Our DFT code (r2SCAN) predicts that 425 °C-annealed MoS2 with a WS2 content of 50% and niobium doping of 10^19.1 cm⁻³ (growth conditions: 900 °C, anion share 0.4, 10^−3.5 bar hydrogen) (remark: hydrogen from H2 or its compound with the anion, whichever gives it the lower chemical potential) has a log10 p (cm^-3) of 18.53, an acceptor binding energy of 0.104 eV, a log₁₀ solid solubility (cm⁻³) of 20.46 and a chemical potential excess over saturation of -0.732 eV.
HSE (25% exact exchange in Si, 33% in Ge) defect energies with mass action predicts that Si, doped with 10^20.4 cm⁻³ Ga and 10^20 cm⁻³ Sn, grown at 1200 °C with 10^−3 bar of hydrogen has a log10 p (cm^-3) of 20.40.
Our DFT code (r2SCAN) predicts that AlSb, doped with 10^20.7 cm⁻³ Ge, grown at 900 °C with anion share 0 has a log10 p (cm^-3) of 20.62 and a chemical potential excess over saturation of 0.139 eV.
HSE (33% exact exchange) defect energies in mass action gives GaAs with 20% GaP, doped with 10^19 cm⁻³ Be, grown at 900 °C with anion share 0.57 and 10^−1 bar of hydrogen, annealed at 550 °C a log10 p (cm^-3) of 18.97.
VASP (PBEsol) predicts that BAs–15% BP solid solution with 10^18.82 cm⁻³ Be doping, grown at 900 °C (anion share 0.5) has a log10 p (cm^-3) of 18.82, a log₁₀ solid solubility (cm⁻³) of 19.77 and a chemical potential excess over saturation of -0.395 eV.
VASP (PBEsol) predicts that BAs, doped with 10^18 cm⁻³ Be, grown at 900 °C with anion share 1 has a log10 p (cm^-3) of 17.86, an acceptor binding energy of 0.0454 eV, a log₁₀ solid solubility (cm⁻³) of 19.87 and a chemical potential excess over saturation of -0.692 eV.
VASP (PBEsol with hybrid band edges) gives germanium (dopant: gallium, concentration: 10^20 atoms/cm³, growth temperature: 700 °C) a log10 p (cm^-3) of 20.00, a log10 of the compensating charge density in e/cm³ of 12.42 and a log₁₀ solid solubility (cm⁻³) of 20.49.
HSE (25% exact exchange in Si, 33% in Ge) defect energies with mass action predicts that silicon (dopant: gallium, concentration: 10^18 atoms/cm³, growth temperature: 900 °C) has a log10 p (cm^-3) of 17.85.
Our DFT code (r2SCAN) predicts that diamond (C), doped with 10^20.1 cm⁻³ B, grown at 1700 °C has a log10 p (cm^-3) of 20.10 and a chemical potential excess over saturation of -0.148 eV.
Our DFT code (r2SCAN) gives GaAs:Be ([Be] = 10^19.3 cm⁻³, growth temperature 480 °C, anion share 0.7) a log10 p (cm^-3) of 19.30, an acceptor binding energy of 0.0202 eV and a chemical potential excess over saturation of -0.280 eV.
VASP (PBEsol with hybrid band edges) predicts that GaSe:Zn ([Zn] = 10^17.5 cm⁻³, growth temperature 900 °C, anion share 0.65) has a log10 p (cm^-3) of 14.35, a log₁₀ solid solubility (cm⁻³) of 18.68 and a chemical potential excess over saturation of -0.496 eV.
VASP (PBEsol) gives WS2, doped with 10^15.6 cm⁻³ Nb, grown at 900 °C with anion share 0 a log10 p (cm^-3) of 15.58 and a chemical potential excess over saturation of -1.47 eV.
Our DFT code (r2SCAN) predicts that GaAs, doped with 10^16.4 cm⁻³ Ge, grown at 550 °C with anion share 0 and 10^−3.5 bar of hydrogen, annealed at 350 °C has a log10 p (cm^-3) of 16.47, a log₁₀ solid solubility (cm⁻³) of 19.74 and a chemical potential excess over saturation of -0.971 eV.
Our DFT code (r2SCAN) gives WS2 with 5% MoS2, doped with 10^20.46 cm⁻³ Nb, grown at 960 °C with anion share 0.85 a log10 p (cm^-3) of 20.46 and a chemical potential excess over saturation of -0.229 eV.
HSE (33% exact exchange) defect energies in mass action gives 400 °C-annealed GaAs with a GaSb content of 50% and zinc doping of 10^18.17 cm⁻³ (growth conditions: 430 °C, anion share 0.6, 10^−1 bar hydrogen) a log10 p (cm^-3) of 18.17 and a chemical potential excess over saturation of -0.501 eV.
HSE (33% exact exchange) defect energies in mass action gives SnS:Na ([Na] = 10^19.63 cm⁻³, growth temperature 450 °C, anion share 1) a log10 p (cm^-3) of 19.63, a log10 of the compensating charge density in e/cm³ of 15.37 and a chemical potential excess over saturation of 0.00250 eV.
Our DFT code (r2SCAN) predicts that GaSb with 43% GaAs, doped with 10^19.89 cm⁻³ Be, grown at 700 °C with anion share 0.65 has a log10 p (cm^-3) of 19.89, a log10 of the compensating charge density in e/cm³ of 14.05, a log₁₀ solid solubility (cm⁻³) of 20.52 and a chemical potential excess over saturation of -0.348 eV.
VASP (PBEsol) predicts that 4H-SiC, doped with 10^20.15 cm⁻³ Al, grown at 2000 °C with anion share 1 has a log10 p (cm^-3) of 19.66, a log10 of the compensating charge density in e/cm³ of 15.96 and a chemical potential excess over saturation of -0.379 eV.
VASP (PBEsol) gives Si, doped with 10^20.5 cm⁻³ B, grown at 1200 °C a log10 p (cm^-3) of 20.50, an acceptor binding energy of 0.0263 eV and a chemical potential excess over saturation of 0.124 eV.
VASP (PBEsol with hybrid band edges) gives CuBr:Li ([Li] = 10^20.5 cm⁻³, growth temperature 100 °C, anion share 1) a log10 p (cm^-3) of 15.28, an acceptor binding energy of 0.238 eV, a log10 of the compensating charge density in e/cm³ of 18.45 and a chemical potential excess over saturation of -0.101 eV.
VASP (PBEsol with hybrid band edges) predicts that 10^16 cm⁻³ Zn-doped CuInS2 from growth at 950 °C, Cu share 1 and anion share 1 has a log10 p (cm^-3) of 18.08, a log10 of the compensating charge density in e/cm³ of 19.64, a log₁₀ solid solubility (cm⁻³) of 21.26 and a chemical potential excess over saturation of -1.33 eV.
VASP (PBEsol) predicts that SnSe:Tl ([Tl] = 10^20.2 cm⁻³, growth temperature 500 °C, anion share 1) has a log10 p (cm^-3) of 20.29, an acceptor binding energy of 0.00121 eV, a log10 of the compensating charge density in e/cm³ of 13.91 and a chemical potential excess over saturation of -0.353 eV.
VASP (PBEsol with hybrid band edges) predicts that 500 °C-annealed WS2 with a MoS2 content of 40% and niobium doping of 10^20.55 cm⁻³ (growth conditions: 800 °C, anion share 0.85, 10^−2 bar hydrogen) (remark: hydrogen from H2 or its compound with the anion, whichever gives it the lower chemical potential) has a log10 p (cm^-3) of 20.55, a log₁₀ solid solubility (cm⁻³) of 20.42 and a chemical potential excess over saturation of 0.175 eV.
Our DFT code (r2SCAN) gives Cu/In co-doped ZnTe (Cu: 10^20.7 cm⁻³, In: 10^20.53 cm⁻³, growth temperature: 1000 °C, anion share: 1) a log10 p (cm^-3) of 20.25, a log10 of the compensating charge density in e/cm³ of 20.07, a log₁₀ solid solubility (cm⁻³) of 20.90 and a chemical potential excess over saturation of -0.161 eV.